{"compound": "AlIn₂ScN₄", "space_group": "P4/mmm, no. 123", "method": "r²SCAN", "average volume per atom [Å³/atom]": 11.5}